Calculations on monoclinic Sc4AsTeSeS in P2/m (on the lattice of Sc4SbTeSeS) with BEEF-vdW yield a density of states within about 0.2 eV of the Fermi energy of 0.560 states/eV per atom.
Calculations on orthorhombic In2AlBSb4 in Amm2 with PBEsol+D3(BJ) yield a density of states within about 0.2 eV of the Fermi energy of 0.061 states/eV per atom.
With PBEsol+SOC, we obtain for tetragonal MnCo3Fe2Ni2 intermetallic in P-4m2 (remark: not the ground state) a density of states within about 0.2 eV of the Fermi energy of 1.132 states/eV per atom, a largest on-site spin moment of 2.216 μ_B and a maximum absolute site-resolved orbital moment m_orb of 0.063 μ_B.
Calculations on tetragonal titanium palladium germanide (TiPd4Ge3) in I4/mmm with BEEF-vdW yield a density of states within about 0.2 eV of the Fermi energy of 0.459 states/eV per atom.